Simulation summary

- α-cristobalite SiO2(101) with 4.9 F per nm², etch step (*O)SiF3 + CF3(g) → *O• + SiF3(CF3)(g) (CF3• breaking the last Si-O back bond, from the Si side; once the site has reacted with 2 HF), 1.63 nm² cell: r²SCAN+rVV10 Si-C distance at the transition state (a bond that the reaction forms) 1.92 Å, scissile Si–O bond length in the transition structure 2.10 Å